Simulation summary

With r²SCAN, we obtain for CdSiGeO5 [C2/c, #15] a directionally averaged hole effective mass (harmonic mean) of 2.522 m₀.

Calculations on Zr2N2Se [P-3m1, #164] with PET-OMat-S (machine-learned potential) yield a volume per atom of 15.5 A^3/atom.